Simulation summary

silicon (Si), zinc–germanium complex (Zn_Si–Ge_Si), charge +1, spin 3/2, about C3v symmetry, nucleus: Si with 4 Si at 2.36 Å, 5.95 Å from the atom with the most spin, mean of 6 alike
functional: PBEsol on HSE06 geometries
remark: the ground state is unsure; probably depends on the cell's size; sensitive to the k-mesh
integrated spin magnetization in the atom's Voronoi volume: 0.029 electrons